* NiRhSb6 (space group C2/m): r2SCAN meta-GGA E_f -0.27 eV atom⁻¹
* ScIrAs (space group P-62m): r2SCAN meta-GGA E_f -1.07 eV atom⁻¹